r²SCAN run on Mg6Ag5 (space group No. 71) finished: resistivity–mean free path product along the worst axis = 14.6 ×10⁻¹⁶ Ω m²
r²SCAN run on Eu2P3O10 (space group No. 8) finished: average atomic basin volume of europium from Bader analysis = 16.7 Å3, average atomic basin volume of phosphorus from Bader analysis = 2.8 Å3, average atomic basin volume of oxygen from Bader analysis = 14.7 Å3
r²SCAN run on La3Ir (space group Pnma) (remark: elastically unstable) finished: C44 = -3.0 GPa, C55 = 18.9 GPa, C66 = 18.1 GPa
r²SCAN run on TiCoNiGe (space group No. 216) finished: theoretical energy band gap = 0.0 eV
r²SCAN run on ScZnGe2 (space group No. 139) finished: Sc 3d projected DOS at the Fermi level (states/eV per Sc atom) = 0.35, Zn 3d projected DOS at the Fermi level (states/eV per Zn atom) = 0.012, Ge 4s projected DOS at the Fermi level (states/eV per Ge atom) = 0.037, Ge 4p projected DOS at the Fermi level (states/eV per Ge atom) = 0.32
r²SCAN + spin-orbit coupling run on BiAlO3 (space group R3m) finished: spin splitting ΔEVB = 0.00 meV, energy separation of the spin-split conduction bands = 32 meV, CB spin-splitting coefficient α = 0.60 eV Å
r²SCAN run on TaMo5 (space group No. 12) finished: N(EF) including spin-orbit coupling = 0.47 per eV per atom
r²SCAN run on Y3Mg3CuSn2 (space group No. 189) finished: Y 4d projected DOS at the Fermi level (states/eV per Y atom) = 0.58, Cu 3d projected DOS at the Fermi level (states/eV per Cu atom) = 0.025, Sn 5s projected DOS at the Fermi level (states/eV per Sn atom) = 0.002, Sn 5p projected DOS at the Fermi level (states/eV per Sn atom) = 0.13